[rev-vdW-DF2] outward diffusion of Si at the stepped Mo(321) surface, 1.8 Si atoms/nm², from its most stable site 2.15 to 4.3 Å deep to that on the surface (remark: not checked against measurements; metastable, as a structure with a displaced host atom lies over 1 eV lower; a whole plane shifted sideways, so it may depend on the slab's size; a lower route may have been missed; the saddle leads to a state with a displaced host atom; not the effective barrier, as the route passes a lower minimum that would trap the atom): saddle-point energy relative to the initial site, ZPE not included = 0.06 eV